Simulation summary

the reaction SiICH3* → SiCH3* + I* on Mo(110) / harmonic transition-state theory on optB88-vdW//rev-vdW-DF2 (remark: the same calculation in rev-vdW-DF2 missed its lab check on barriers; no saddle, as the path falls straight to the products; a reactant or product has no intact minimum) / log10 of the reverse reaction rate per site in s⁻¹ at unit coverages and 300 °C -0.3